1. WMo3Se8 (P-6m2, hexagonal), biaxial ε_∥ = -1%, (0001) plane: GW (G0W0 from r²SCAN) calculated direct gap E_g,dir 2.056 eV